Compound	Symmetry	Method	Remark	Energy of mixing ΔE_mix (reference states: TiRu2NiAl2 and TiRu2NiSi2, both in space group P4mm) [meV/atom]
AlNi2Ru4Ti2Si3	I4mm, tetragonal	DFT (LDA)	doubtful: it includes the strain energy of another functional's geometry	-31.10